At the vdW-DF-cx level, Ga₃PAs₂ (space group I4̄m2) shows a volume of 22.6 A^3/atom.